First-principles data

At the r2SCAN+rVV10 level, the band of the O-H stretch of OH bonded to two Al (the lower in wavenumber of 2 such; 2 modes per cell) at the reacting site before the step O-H* + HfBr4 → O-HfBr3* + HBr on hydroxylated (0001) surface of α-Al2O3 at a bridging OH coverage of 15.3 nm⁻² (1.4 nm² per periodic cell) shows an average length of the stretching bonds of 0.961 Å and a Cartesian harmonic force constant k coupling the two atoms along their bond of 49.2 eV/Å².

According to r2SCAN meta-GGA, an O vacancy with added H and Cl near the interface of Si4O5N2 on Si(001) (a-Si4O5N2 side of interface 1, d = 0.3 Å) (remark: one site in one model; its depth differs with its charge; not checked against measurements) has an Eb (>0 bound, free-atom H and Cl reference), q = 0 conserved of 5.37 eV, a binding energy (positive if bound) relative to a free H atom and a free Cl atom (Fermi level at the VBM of Si) of 5.37 eV, a binding energy (positive if bound) relative to a free H atom and a free Cl atom (Fermi level at mid-gap of Si) of 5.37 eV and a binding energy (positive if bound) relative to a free H atom and a free Cl atom (Fermi level at the CBM of Si) of 5.37 eV.

According to ωB97X-D3(BJ), gaseous SeH(OSiMe3)⁺ (doublet, cation of: hydrido(trimethylsiloxo)selenium) has a ZPE correction of 3.374 eV.

According to r2SCAN meta-GGA, Re [P63/mmc, no. 194] (pure shear stress on the (10-10) plane in the [-12-10] direction) (remark: in r2SCAN the structure is unstable, or nearly so, even before it's strained) has a Re–Re distance for the most elongated Re–Re neighbor pair under 14% shear strain of 2.994 Å, a Re–Re distance for the most elongated Re–Re neighbor pair under 15.6% shear strain of 3.033 Å, a Re–Re distance for the most elongated Re–Re neighbor pair under 17.5% shear strain of 3.070 Å and a Re–Re distance for the most elongated Re–Re neighbor pair under 21% shear strain of 3.139 Å.

At the r2SCAN meta-GGA level, Mn-for-Al substitution at the CSL interface of IrAl(110) and WC-type TaN(0001) (Ta-terminated) (solute on the most open Al site, one per 1.14 nm², 9:16 cell match, 5.9° rotation, TaN strain -0.4% and -4.2%) (remark: not checked against measurements; an idealized interface, with no sites tried inside the TaN) shows a segregation energy relative to a substitutional site in bulk IrAl (negative = favorable segregation) of 0.19 eV.

At the HSE06 hybrid DFT level, the Cl_O–Si_Zr complex in m-ZrO2 (charge 0, spin 1/2, on the O site with 3 Zr at a mean 2.09 Å, about C1 symmetry, nucleus: O with 4 Zr at 2.14 to 2.30 Å, 3.83 Å from the atom with the most spin) (remark: this charge is never the stable one) shows a Fermi contact hyperfine coupling a_iso of ¹⁷O of -0.86 MHz, an anisotropic ¹⁷O hyperfine coupling constant b (A∥ = a + 2b) of -3.07 MHz, a ¹⁷O quadrupole coupling constant of -0.65 MHz, a quadrupole asymmetry parameter of 0.29, an integrated spin magnetization in the atom's Voronoi volume of 0.031 electrons and a p-orbital spin population in the atom's PAW sphere of 0.010 electrons.

According to DLPNO-CCSD(T)/CBS//B3LYP-D4 plus ωB97M-V/SMD solvation, the aqueous cleavage of the Si-O bond of SiH(SiH3)2-OH (a cluster model of silicon) by F⁻ (3 extra explicit H2O, [etchant] = 1 M, associative pathway) (remark: this method missed its lab check) has a Gibbs free energy change from the separated reactants to the product complex at 25 °C of 95.1 kJ mol⁻¹.

At the DFT (PBEsol) level, α-In2Se3-type AlInSe3 QL, atomic order Se-Al-Se-In-Se (bottom first) (AbCaB (6-fold/6-fold, centred middle anion) vs. polar phase with 4-fold metal at bottom, variable cell) (remark: not checked against measurements) shows an energy relative to the polar form of 62.13 meV per 5-atom cell.